DFT results

L12 TiNi3 (space group Pm-3m)
functional: MS1
density of states within about 0.2 eV of the Fermi level: 0.294 states/eV per atom
mean Fermi velocity: 2.410 10⁵ m/s

Co1 Si2 Zr2 (space group C2/m)
functional: r²SCAN
density of states within about 0.2 eV of the Fermi level: 0.669 states/eV per atom